DFT results

compound; space group; system; functional; remark; result
Ta3Mo2; Fmmm; (010) surface, 6.9 Å film; PBEsol; -; density of states within about 0.2 eV of the Fermi energy 1.109 states/eV per atom
LiCoAs; P4/nmm, tetragonal; -; LDA (VWN); -; density of states within about 0.2 eV of the Fermi energy 0.790 states/eV per atom
lanthanum; -; (0001)-oriented film, thickness t ≈ 9 Å; PBE; doubtful: the average over energy may be far from the value at the Fermi level itself, and can even change the other way; density of states within about 0.2 eV of the Fermi energy 2.493 states/eV per atom
MnCoPd2; Pmmm; (110) surface, 6.7 Å film; r2SCAN; -; "density of states within about 0.2 eV of the Fermi energy 0.567 states/eV per atom; degree of spin polarisation around EF -55.15 %; largest local spin magnetic moment μ_spin 4.217 μ_B"
PdNiTe4; C2/m, monoclinic; (010) face, 8.0 Å thick layer; PBE; -; density of states within about 0.2 eV of the Fermi energy 0.637 states/eV per atom
Ti3MoSi2C6; C2; (100) surface, 4.8 Å film; r2SCAN; -; density of states within about 0.2 eV of the Fermi energy 0.268 states/eV per atom
rhombohedral bismuth; R-3m, rhombohedral; -; LDA; -; density of states within about 0.2 eV of the Fermi energy 0.099 states/eV per atom
CrFeNiCu; P4mm, tetragonal; -; PBEsol; -; "density of states within about 0.2 eV of the Fermi energy 1.014 states/eV per atom; average electron speed at the Fermi level 2.579 10⁵ m/s; degree of spin polarisation around EF -21.12 %; largest local spin magnetic moment μ_spin 2.333 μ_B"